## α-quartz SiO2 (P3221), Cu on Si's site, in its lowest form at each charge
HSE results
remark: not checked against measurements
acceptor level (−/0) above E$_{v}$: 1.90 eV
pressure coefficient of the energy separation from the VBM up to the (0/-1) level: 47 meV/GPa
pressure coefficient of the depth of the (0/-1) charge transition level below the conduction band edge: 58 meV/GPa

## vacancy of Se in free-standing monolayer PdSe2 (pentagonal)
rev-vdW-DF2 results
remark: such values missed their lab check
donor level (0/+) above E$_{v}$: -0.31 eV
donor level (0/+) below E$_{c}$: 1.70 eV
(+1/0) charge transition level relative to the vacuum level: -5.91 eV
acceptor level (−/0) above E$_{v}$: 1.38 eV
acceptor level (−/0) below E$_{c}$: 0.01 eV
(0/-1) charge transition level relative to the vacuum level: -4.22 eV

## sinoite (disilicon dinitride oxide), Zn atom occupying a Si lattice site, most stable geometry for each charge state
DD-r²SCAN results
remark: not checked against measurements
acceptor level (−/0) above E$_{v}$: 2.14 eV
pressure coefficient of the energy separation from the VBM up to the (0/-1) level: 16 meV/GPa
pressure coefficient of the depth of the (0/-1) charge transition level below the conduction band edge: 47 meV/GPa

## α-aluminum(III) oxide, O self-interstitial next to a Si atom occupying an Al lattice site, most stable geometry for each charge state
DD-r²SCAN results
remark: not checked against measurements
transition level (3−/−) above E$_{v}$: 8.71 eV
pressure coefficient of the energy separation from the VBM up to the (-1/-3) level: 42 meV/GPa
pressure coefficient of the depth of the (-1/-3) charge transition level below the conduction band edge: 8 meV/GPa

## beta-Ga2O3 (C2/m), Br on O's site, on the 4i site with 3 Ga neighbours at a mean 1.91 Å
HSE06 + a hydrogenic model with r²SCAN's band mass results
remark: the host's gap may be too narrow; this method missed its lab check
donor level (0/+) above E$_{v}$: 4.19 eV
donor level (0/+) below E$_{c}$: 0.03 eV

## ZrO2 (P42/nmc), interstitial Zn
HSE results
remark: a lower state may be missing; the host's gap may be too narrow; this method missed its lab check
transition level (0/2+) above E$_{v}$: 5.04 eV
transition level (0/2+) below E$_{c}$: 0.70 eV

## ferroelectric orthorhombic hafnium(IV) oxide, O self-interstitial next to a Ti atom occupying a Hf lattice site, most stable geometry for each charge state
DD-r²SCAN results
remark: not checked against measurements
transition level (2−/0) above E$_{v}$: 2.78 eV
pressure coefficient of the energy separation from the VBM up to the (0/-2) level: 5 meV/GPa
pressure coefficient of the depth of the (0/-2) charge transition level below the conduction band edge: 6 meV/GPa

## Cr_W+V_S defect complex in free-standing 2H-WS$_{2}$ single layer
r²SCAN+rVV10 with spin–orbit coupling results
remark: such values missed their lab check
double acceptor level (2−/−) above E$_{v}$: 2.46 eV
double acceptor level (2−/−) below E$_{c}$: -0.75 eV
(-1/-2) charge transition level relative to the vacuum level: -3.26 eV